First-principles data

* TaZrCN in P4/mmm, (110) surface, 6.7 Å film: PET-MAD-S 1.6 (machine-learned potential) surface energy γ 1.46 J/m2
* GaAl2P3(1 0 0) surface in I-4m2, no. 119, slab thickness = 3.9 Å: PET-MAD-S 1.6+D3(BJ) (machine-learned potential) surface energy γ 0.91 J/m2
* SrSnP(1 0 0) surface in P4/nmm, no. 129, slab thickness = 8.6 Å: DFT-LDA (remark: doubtful: it includes the strain energy of another functional's geometry) surface energy γ 0.90 J/m2
* Al2CTe(11-20) surface in R3m, no. 160, slab thickness = 9.0 Å: r²SCAN+SOC (remark: doubtful: it includes the strain energy of another functional's geometry) surface energy γ 0.43 J/m2